DFT results

formula; functional; shear modulus [GPa]; Young's modulus [GPa]
2H-LiTaS2; r2SCAN meta-GGA; 61.4; 150